Computed values

## a-SiO2 (4.1 Si-CH3/nm²), O atom (in a molecule with no bond to the surface; bonded to C and Hf) of intact adsorbed Hf(MeCp)2Me(OMe), adsorbed at a surface density of 0.69 × 10¹⁴ per cm²
r²SCAN ΔSCF on r²SCAN+rVV10 geometries results
remark: its lab check passed, but had no case like this; one small patch, and a learned potential made the glass
O 1s core-electron binding energy (CEBE) from the adsorbate-free substrate's vacuum level on a scale anchored to one measured line: 535.65 eV
E_B(O 1s) − E_B(substrate O 1s): -1.68 eV
initial-state contribution to the O 1s core-level shift relative to the substrate peak: -1.14 eV
ΔBE_final(O 1s) vs. substrate peak: -0.54 eV